splitting of chemisorbed (CH₃)₃CN into adsorbed CH₃C(CH₂)(CH₃)N and a hydrogen adatom on Si-terminated TaSi₂(101̄2) | rev-vdW-DF2 (remark: not checked against measurements) | surface reaction energy ΔE, each adsorbate in its own cell: -0.34 eV
freestanding (001)-oriented Hf₀.₅Zr₀.₅O₂ thin film 2 cation layers thick, cut from the ferroelectric orthorhombic Pca2_1 phase, polar axis c, Hf and Zr in alternate planes, with 2 H2O taken up on each face per 26 Å² cell | LDA on r2SCAN+rVV10 geometries (remark: not checked against measurements) | ΔE_bulk of the parent phase relative to the m-phase (P21/c): 43.9 meV per cation
bare amorphous InGaZnO4, surface O atom (bonded to Ga, Zn and In, and to Ti of the adsorbate; 1.7 Å below the adsorbate-free surface's top heavy atom) beside intact adsorbed TiCl4, coverage 0.86 per nm² | PBEsol ΔSCF on r2SCAN+rVV10 geometries (remark: its lab check passed, but had no case like this; one small patch, and a learned potential made the glass) | BE(O 1s) relative to E_vac of the surface prior to adsorption (single-line experimental calibration): 536.45 eV | O 1s relative binding energy (substrate line set to zero): 0.36 eV
Mn-segregated Ru(0001)/3C-SiC(111) coincidence interface, Si-terminated, one solute atom per 0.76 nm², matched at 4:3 surface cells, rotated by 30°, SiC strained by 1.4% and 1.4% | GGA-PBEsol (remark: not checked against measurements; an idealized interface, with no sites tried inside the SiC) | E_seg at the most favorable segregation site, relative to a substitutional site in bulk Ru (negative if bound): -0.10 eV
neutral Ru atom interacting with a neutral Sn atom in vacuum, lowest electronic state found, relative to the separate atoms | scalar-relativistic MP2 (remark: not checked against measurements) | pair potential V(r) at r = 1 Å: 242.8 eV | pair potential V(r) at r = 1.1 Å: 158.2 eV | pair potential V(r) at r = 1.2 Å: 102.7 eV | pair potential V(r) at r = 1.3 Å: 65.90 eV | pair potential V(r) at r = 1.4 Å: 40.88 eV | pair potential V(r) at r = 1.5 Å: 26.75 eV
gaseous La(CF3)2, name: bis(trifluoromethyl)lanthanum | ωB97M-V//ωB97X-D3(BJ) (remark: not checked against measurements; the neutral has a lower form) | vertical ionization potential: 6.01 eV | first adiabatic ionization energy (cation relaxes to a rearranged structure): 4.22 eV | EA_v: 0.81 eV | adiabatic electron affinity (rearranged anion): 2.88 eV
unsupported (100) nanosheet of 4 cation layers taken from cubic rock-salt AlN (Fm-3m), bare | one-shot HSE06 on r2SCAN+rVV10 orbitals and geometries (remark: not checked against measurements; the k-mesh can miss a band edge) | mean IE of the two faces: 5.57 eV | EA (average of both surfaces): 1.15 eV | calculated energy gap (counting any surface states): 4.42 eV
reaction CH3C(CH2)CHC(CH3)CH2O* → dmpd* + O* on Ru(10-11), dmpd: 2,4-dimethylpentadienyl | rev-vdW-DF2 (remark: not checked against measurements) | surface reaction energy ΔE, each adsorbate in its own cell: -1.19 eV
MoC (P6̄m2), copper diffusion via vacancies, on Mo's site, paired with a vacancy of Mo | RPBE on r2SCAN geometries (remark: the same calculation in r2SCAN missed its lab check) | extrinsic diffusion activation energy (fixed vacancy concentration): 2.18 eV
two-Si-backed N dangling-bond trap near the Si₃N₄-on-Si(001) interface, 4.1 Å into the amorphous Si3N4 from interface 2, total charge 0, reaction: N• + H2 → N-H + H | r²SCAN (remark: one path at one site in one model; the start was held apart, and is no minimum; the H2 is bound to the site; the released atom ends up bonded, not free; a doubtful saddle; no saddle lies above both ends; a carrier stays in the bands, so the reacting atoms have another charge; only H's modes are counted; not checked against measurements) | zero-point energy correction to the forward activation energy, with hydrogen: 0.000 eV | ΔZPE of the forward barrier for D: 0.000 eV | ZPVE correction to the reverse reaction barrier with H: -0.084 eV | zero-point correction to the reverse barrier with deuterium: -0.059 eV | ZPE correction to the reaction energy (H): 0.084 eV | ZPE(final state) − ZPE(initial state), D isotope: 0.059 eV
hydroxylated monoclinic HfO₂(1̄11) surface (2.3 terminal OH/nm², 2.3 bridging OH/nm²), O atom (bonded to Mo, and to Hf of the surface) of intact adsorbed MoO2Cl2, coverage 0.76 per nm² | HSE06 ΔSCF on r2SCAN+rVV10 geometries (remark: not checked against measurements) | O 1s core-level shift with respect to Mo-bound O in gaseous MoO₂Cl₂: -2.48 eV
monoclinic ZrO₂ (P2₁/c), nitrogen in an interstitial position, in its lowest form at each charge | HSE (remark: not checked against measurements) | (2+/+) defect level above the top of the valence band: 2.11 eV | shift per unit pressure of the (+2/+1) defect level measured from the valence band edge, ET − EV: -18 meV/GPa | d[EC − ε(+2/+1)]/dP: 14 meV/GPa
single Sc-for-Ni substitution 4.2 Å under the mixed Al–Ni termination of NiAl(110) | RPBE on rescaled rev-vdW-DF2 geometries (remark: the same calculation in rev-vdW-DF2 missed its lab check on pure metals) | Sc-for-Ni substitutional energy E_subst (reference states: pure solid Sc, pure ferromagnetic solid Ni): 1.86 eV
methylated amorphous SiO₂ with 2.8 × 10¹⁴ Si-CH₃/cm² and 1.4 × 10¹⁴ OH/cm² (SiOCH model), reaction O-[C3H9Si]* + Ru(EtCp)2 → O-Ru(EtCp)* + [C3H9Si]EtCp (Ru(EtCp)2 = bis(ethylcyclopentadienyl)ruthenium) at a full inhibitor layer of hexamethyldisilazane (bound by SiMe3(NHSiMe3) + H* → SiC3H9* + SiC3H11N; 0.7 per nm²), 1.45 nm² cell, gas at 10 Pa | transition-state theory on HSE06-D3(BJ)//r2SCAN+rVV10 (remark: not checked against measurements; from a constrained structure, not a true saddle; one patch of a glass that a learned potential made; the final products' energy is unknown; the slab may have a lower form; with estimated vibrations) | common logarithm of the net per-site reaction rate in s⁻¹ at 150 °C, competition from other reactions ignored: -46.9 | common logarithm of the net per-site reaction rate in s⁻¹ at 250 °C, competition from other reactions ignored: -38.2 | common logarithm of the net per-site reaction rate in s⁻¹ at 350 °C, competition from other reactions ignored: -32.2
gas-phase ligand exchange Ir(acac)(CO)2 + Zn(C2H5)2 → Ir(C2H5)(CO)2 + Zn(C2H5)(acac), acac: acetylacetonate | r2SCAN-D4//ωB97X-D3(BJ) (remark: not checked against measurements) | molar reaction enthalpy ΔrH at T = 298 K: 23.3 kJ/mol
MoO₂(ads) → MoO(ads) + O(ads) on tetragonal MoSi₂(110) (Mo/Si termination) | RPBE//rev-vdW-DF2 (remark: this method puts whole depositions too far uphill) | surface reaction energy ΔE, each adsorbate in its own cell: 0.95 eV
Zr₄Al₃ (P6/mmm), migration of a lattice Zr atom into a neighboring V_Zr site, 3.4 Å jump with fractional vector 0.33, 0.67, 0.24, from the 2e Zr site to the 2d Zr site | GGA-PBEsol (remark: not checked against measurements) | activation barrier for the jump: 1.63 eV | reverse migration barrier: 3.00 eV
HfSiO₄ (I4₁/amd), substitutional nitrogen impurity at the oxygen site, charge 0, spin 1/2, about Cs symmetry | r2SCAN on HSE06 geometries | net unpaired spin on all hafnium atoms combined: -0.01 electrons | net unpaired spin on all nitrogen atoms combined: 0.85 electrons | net unpaired spin on all oxygen atoms combined: 0.16 electrons | net unpaired spin on all silicon atoms combined: 0.01 electrons
V_O defect in the interface region of a-Al₂O₃ on a-InGa₃Zn₂O₈, 2.6 Å into the amorphous InGa3Zn2O8 from interface 1 | TASK (remark: one site in one model; shallow levels aren't counted; includes a wider rearrangement of the stack; a lower structure may be missing) | stable charge state at the a-InGa₃Zn₂O₈ VBM: 2 e | defect charge state with the Fermi level at the conduction band edge of amorphous InGa₃Zn₂O₈: 0.00 e
gaseous MoCpF⁻, doublet, anion of: (cyclopentadienyl)fluoromolybdenum | ωB97X-D3(BJ) | zero-point energy correction: 2.287 eV
homolytic cleavage of the Au–O bond in gaseous AuO | r2SCAN-D4//ωB97X-D3(BJ) (remark: not checked against measurements; includes a large, rough spin-orbit shift) | BDE at 0 K: 2.66 eV
tetragonal PbTiO₃, copper in an interstitial position | r2SCAN with HSE06 band edges (remark: a lower state may be missing) | no-phonon line energy for hole trapping by the defect in charge state +1: 1.64 eV | lattice relaxation energy for hole capture by the +1 charge state: 1.09 eV | average vibrational quantum for hole capture by a center of charge +1: 41 meV | classical barrier ΔEb for non-radiative hole capture in the +1 charge state: 0.07 eV
dissociation of adsorbed SiH₂CH₂CHCH₂ into adsorbed SiHCH₂CHCH₂ and an adsorbed H atom on Ni-terminated δ-Ni₂Si(100) (axes b < a < c) | optB88-vdW//rev-vdW-DF2 (remark: not checked against measurements) | surface reaction energy ΔE, each adsorbate in its own cell: 0.43 eV
BaMgGe (P4/nmm) | r²SCAN | lattice parameter a: 4.674 Å | c lattice constant: 7.895 Å; vs observed: a = 4.64, c = 7.92 Å (anti-PbFCl type)
neutral Kr atom interacting with a neutral Tl atom in vacuum, lowest electronic state found, relative to the separate atoms | scalar-relativistic PBE0 (remark: not checked against measurements; lacks spin-orbit coupling, which matters here) | pair potential V(r) at r = 1.1 Å: 169.4 eV | pair potential V(r) at r = 1.2 Å: 112.6 eV | pair potential V(r) at r = 1.3 Å: 76.29 eV | pair potential V(r) at r = 1.4 Å: 52.46 eV | pair potential V(r) at r = 1.5 Å: 36.46 eV | pair potential V(r) at r = 1.6 Å: 25.55 eV
neutral O atom interacting with a neutral Rb atom in vacuum, lowest electronic state found, head-on collision, by centre-of-mass energy | scalar-relativistic r2SCAN (remark: not checked against measurements) | apsis of the collision at 1000 eV: 0.424 Å | apsis of the collision at 3000 eV: 0.2746 Å
Si–O bond-breaking reaction in the etching of SiO₂ by aqueous HF₂⁻ with NH₄⁺, modeled by the Si(OSiH₃)₃-OH cluster, 3 further explicit waters, etchant at 1 mol/L, its parts already together, associative path | ωB97M-V/SMD//B3LYP-D4 (remark: this method missed its lab check; the change with temperature is unreliable) | ΔG‡ at 80 °C (maximum rise in G from the reactants or any prior minimum): 60.6 kJ/mol | log10(k_Eyring/s⁻¹) per bond at 80 °C with 1 mol/L pre-associated etchant: 3.9
unpassivated silicon (100) in the p(2×2) tilted-dimer structure, N atom (in C2H6N; bonded to 2 C, and to Si of the surface) of reacted Sn(NMe2)4 (split into C6H18N3Sn (on Si) and C2H6N (on Si)), coverage 0.85 per nm² | HSE06 ΔSCF on r2SCAN+rVV10 geometries (remark: not checked against measurements; other products may be lower) | XPS chemical shift of N 1s relative to nitrogen bonded to 2 C and Sn in gaseous tetrakis(dimethylamino)tin: 0.06 eV
dipolar dissociation (DD) channel e⁻ + CdH₂ → H⁻ + [CdH]⁺ + e⁻ (gas phase) | CCSD(T)//ωB97X-D3(BJ) (remark: not checked against measurements) | thermochemical reaction threshold ΔE(0 K): 9.89 eV
the gas-phase reaction GeCl3(dmp) → GeCl3 + dmp, dmp: 3-dimethylaminopropyl | PBE0-D3(BJ) | Ge-C bond length to the leaving ligand in the reactant: 1.944 Å | Ge-N bond length to the leaving ligand in the reactant: 2.891 Å | total Wiberg-Mayer bond order to the dissociating ligand: 0.96 | relaxed force constant of the dissociating bond: 246 N/m | atoms-in-molecules (AIM) charge on the leaving ligand in the reactant: -0.17 e | electronic dissociation energy to unrelaxed fragments: 377 kJ/mol
CH₂CHCH on (131)-oriented C54 TiSi₂ with a mixed Si/Ti terminating layer (crystal axes chosen so that a < b < c) | rev-vdW-DF2 | q_ads (Bader): -1.27 e | ΔΦ upon adsorption (1 adsorbate per 1.11 nm²): -0.12 eV | maximum harmonic vibrational wavenumber of the adsorbate: 3134 cm-1
hydrogenated amorphous SiCN with 21 atomic percent hydrogen (simulated as Si₄₆N₃₂C₂₆H₂₈), one CO molecule, at one cell's lowest site, centred 2.3 Å from the nearest atom of the undisturbed glass, closest contact O to H 2.40 Å | rev-vdW-DF2 on r2SCAN+rVV10 geometries (remark: not checked against measurements; the glass is a bond-switching model; bonds of the glass change; for the intact gas, which may also react with the glass; counted from a lower form of the glass) | solution energy E_sol (gas-phase reference, negative = bound): -0.32 eV